| compound | symmetry | case | functional | remark | result | measured |
|---|---|---|---|---|---|---|
| ordered Sn1.5Ge1.5N4 | P-6, #174 | Sb_Sn defect, sublattice concentration 1/6 | PBEsol | - | energy of substitution 1.6 eV | - |
| ordered W0.5Mo0.5STe | P3m1, #156 | Cr_W defect, sublattice concentration 1/4 | rev-vdW-DF2 | doubtful | a-axis lattice constant 3.340 Å; c-axis lattice parameter 13.05 Å; avg. dopant–NN distance (6 neighbors) 2.510 Å; volumetric strain based on volume per atom -0.882 % | - |
| ordered Al0.75In0.25N (010) | Cm, #8 | 4.8 Å thick film | PBEsol | - | surface energy γ 2.1 J m⁻² | - |
| Ca3AsBr3 | Pm-3m, #221 | - | r2SCAN | - | bulk modulus B 38 GPa | - |
| Al2ScIn3N6 | P31m, #157 | Sn_In defect, sublattice concentration 1/9 | LDA | doubtful: it includes the strain energy of another functional's geometry | energy of substitution 0.9 eV | - |
| cubic SrF2 (311) | - | 10.6 Å thick film | WC | - | IP 6.5 eV | SrF2 (Fm-3m): ionisation energy = 10.96 eV (printed as work function, Fermi energy plus half the gap) |
| Tl2SiF6 | Fm-3m, #225 | Pb_Tl defect, sublattice concentration 1/8 | PBEsol | - | a-axis lattice constant 8.494 Å; avg. dopant–NN distance (12 neighbors) 2.991 Å; volumetric strain based on volume per atom 2.936 % | - |
| ordered InGa0.5Al0.5O3 | Cm, #8 | - | LDA | doubtful | hole conductivity effective mass (directional harmonic mean) 8.444 mₑ | - |
| Ga2NiS4 | P-3m1, #164 | - | r2SCAN+D3(BJ) | not the ground state | a-axis lattice constant 3.609 Å; c-axis lattice parameter 11.98 Å; calculated density 4.010 g/cc; mean nearest-neighbour (NN) spacing 2.258 Å; mean interlayer d-spacing 11.98 Å | a = 3.625, c = 11.996 Å (FeGa2S4 type) |
| ordered InSe0.5S0.5 | Pmn21, #31 | - | PBEsol | - | hole conductivity effective mass (directional harmonic mean) 0.283 mₑ; G_VRH 19.85 GPa; E_VRH 49.57 GPa; VRH Poisson's ratio 0.248; polycrystalline P-wave velocity 3.196 km/s | - |
| HfZr | P-6m2 | - | PBE | - | a-axis lattice constant 3.217 Å; c-axis lattice parameter 5.128 Å | - |
| InBi | P4/nmm | (100) surface, 19.9 Å film | PBE | - | electron work function 4.1 eV | - |
| Mg5Au | R32 | (10-10) surface, 4.6 Å film | PBE | - | mean nearest-neighbour (NN) spacing 2.798 Å; extent of the slab's atomic coordinates along the surface normal 3.968 Å; shortest interatomic distance 2.694 Å | - |
| CdHgSe2 | P3m1 | - | PET-OMat-S (machine-learned potential) | - | heat of formation -0.4 eV atom⁻¹ | - |
| ordered ScAl0.5Ga0.5O3 | R3, #146 | - | MACE-MPA-0 (machine-learned potential) | - | mean atomic volume 11 Å^3/atom | - |
| Ta2NbC3 | P-3m1 | (10-10) surface, 10.9 Å film | revPBE | doubtful: it includes the strain energy of another functional's geometry | surface energy γ 3.3 J m⁻² | - |
| ordered PbSe0.25Te0.75 | R-3m, #166 | neutral v_Se defect, relative to the pure elements, supercell of 32 atoms | PET-OMAD-S (machine-learned potential) | - | E_f 2.0 eV | - |
| PtZr (001) | Cmcm, #63 | 10.7 Å thick film | PBEsol | - | electron work function 4.1 eV | - |
| HfVSe4 | C2/m | - | HSE06 | - | magnetization M 0.2 Bohr magnetons per atom | - |
| Au3In2Ga4 | P-3m1 | (10-10) surface, 7.7 Å film | PBE+D3(BJ) | - | electron work function 4.1 eV | - |
| Al3NiPd | P3m1, #156 | - | revPBE | doubtful: it includes the strain energy of another functional's geometry | heat of formation -0.6 eV atom⁻¹ | - |
| Cd3SSeTe | Imm2, #44 | neutral S_Se defect, simulation box of 30 atoms | HSE06@PBE | - | calculated ε(lowest unoccupied) − ε(highest occupied) 1.220 eV | - |
| PbCd (11-20) | P-6m2, #187 | 8.5 Å thick film | WC | doubtful | density of electronic states g(E) within roughly 0.2 eV on either side of the Fermi level 0.487 states/eV per atom | - |
| Al3YP2N2 | Cm, #8 | - | SCAN | doubtful: it includes the strain energy of another functional's geometry | heat of formation -1.1 eV atom⁻¹ | - |